## 2H-TaS$_2$, ε_[1$\bar{1}$00] = -1.5%, uniaxial
r2SCAN+D3(BJ) results
electronic density of states near the Fermi level (within about 0.2 eV): 0.743 states/eV per atom
strain-induced change in total energy: 2.529 meV atom⁻¹
stress along the uniaxial loading direction (positive for tension): -2.821 GPa

## TiTaNb$_2$ (Fm$\bar{3}$m), lattice parameters set to TiTaMo$_2$ values
LDA results
electronic density of states near the Fermi level (within about 0.2 eV): 1.596 states/eV per atom
mean magnitude of the group velocity on the Fermi surface: 4.647 10⁵ m/s

## Ir2MgAl (P4/mmm)
HSE06 results
electronic density of states near the Fermi level (within about 0.2 eV): 0.193 states/eV per atom
mean magnitude of the group velocity on the Fermi surface: 11.26 10⁵ m/s
modulus of rigidity (Hill average): 122.2 GPa
E$_{VRH}$: 304.4 GPa
elastic tensor component C$_{11}$: 368.6 GPa
elastic tensor component C$_{12}$: 129.6 GPa

## MoGeSi (C2/m)
LDA results
electronic density of states near the Fermi level (within about 0.2 eV): 0.141 states/eV per atom

## NbRuAl (Cmcm)
r2SCAN+SOC results
electronic density of states near the Fermi level (within about 0.2 eV): 0.427 states/eV per atom

## Hg2Zn (P-3m1)
WC results
electronic density of states near the Fermi level (within about 0.2 eV): 0.310 states/eV per atom

## CaFe$_2$Al$_3$ (P4/mmm), [110]–[001] shear strain: +1.12%
MS2 results
electronic density of states near the Fermi level (within about 0.2 eV): 0.466 states/eV per atom
degree of spin polarisation around E$_F$: -10.09 %
highest spin moment of any atom: 2.137 μ_B

## La$_2$AuAl$_7$ (P$\bar{4}$m2), lattice parameters set to Sr$_2$AuAl$_7$ values
AM05 results
remark: doubtful
electronic density of states near the Fermi level (within about 0.2 eV): 0.330 states/eV per atom

## Ta3W5 (Cmmm)
AM05 results
electronic density of states near the Fermi level (within about 0.2 eV): 0.461 states/eV per atom

## NiAs-type TiSe, ε$_{biax}$ = +2% in the (11$\bar{2}$0) plane
rVV10 results
electronic density of states near the Fermi level (within about 0.2 eV): 0.653 states/eV per atom
strain-induced change in total energy: 8.296 meV atom⁻¹
mean biaxial stress (tension positive): 3.890 GPa

## C15 TaV$_2$ (Fd$\bar{3}$m), ε$_{biax}$ = +0.8% in the (111) plane
r2SCAN+D3(BJ)-ATM results
electronic density of states near the Fermi level (within about 0.2 eV): 1.504 states/eV per atom
strain-induced change in total energy: 0.615 meV atom⁻¹
mean biaxial stress (tension positive): 1.260 GPa

## epsilon1-Cu$_3$Ge (Pmmn), ε$_{biax}$ = -0.75% in the (001) plane
MS0 results
electronic density of states near the Fermi level (within about 0.2 eV): 0.273 states/eV per atom